Simulation summary

Y6P3TeSe2 in C2/m, on the lattice of Sc6P3TeSe2 by HSE06 → density of states within about 0.4 eV of the Fermi level 0.254 states/eV per atom